Computed values

cerium yttrium scandium oxide Ce2YScO6 (#156), at p = 2 GPa by PBEsol -> highest spin magnetic moment among all atomic sites 0.884 Bohr magnetons